formula; space group; system; method; result; expt.
monoclinic Li3Al2GaO6; C2/m, #12; -; GLLB-SC; calculated min. direct gap 8.441 eV; -
fluorite CaF2 (111); -; 9.4 Å slab; HSE06@PBE; ionization potential (IP) 9.8 eV; CaF2 (Fm-3m): ionisation energy 11.96 eV (printed as work function, counted from valence band top)